Compound, Space group, Case, Theory, Remark, Substitution energy [eV]
InVO4 (indium vanadate), "Cmcm, #63", "Sc substitutional on vanadium, 1 in every 6 substituted", SOGGA, doubtful: it includes the strain energy of another functional's geometry, 3.67
MgCdZn4O6, "P3, #143", "Al substitutional on Zn (site 1 of 2), 1 in every 12 substituted", DFT-HSE06, doubtful: it includes the strain energy of another functional's geometry, -2.76
CaZnIn5, "P4/mmm, #123", "Na substitutional on Ca, 1 in every 4 substituted", PET-OMAD-S (machine-learned potential), -, 1.07
2H-niobium diselenide, -, "Pt substitutional on Nb, 1 in every 8 substituted", DFT (LDA), doubtful: it includes the strain energy of another functional's geometry, 1.97
Rb4CdZnSn2, "C2/m, #12", "Ag substitutional on Zn, 1 in every 4 substituted", DFT-PBEsol, -, 0.35
Cu2CdGeS3Te, "Cm, #8", "Cl substitutional on S (site 1 of 2), 1 in every 12 substituted", DFT-r2SCAN, -, 0.32
Pd2Si (palladium silicide), "P31m, #157", "W substitutional on Si (site 2 of 2), 1 in every 9 substituted", revTPSS, doubtful: it includes the strain energy of another functional's geometry, 3.44
HfPtSi, "Pnma, #62", "Bi substitutional on Si, 1 in every 8 substituted", DFT-PBEsol, -, 3.36